Simulation summary

pristine copper (100) substrate, Mg atom (in C5H5Mg; bonded to 5 C, and to 4 Cu of the surface) of reacted MgCp2 (split into C5H5Mg (on Cu) and C5H5 (on Cu)), adsorption density 0.99 nm⁻²
functional: r2SCAN ΔSCF on r2SCAN+rVV10 geometries
remark: its lab check passed, but had no case like this; its calibration, in a metal, may not carry over; other products may be lower
Mg 2p3/2 BE (vs. E_F, one-point calibration to experiment): 49.86 eV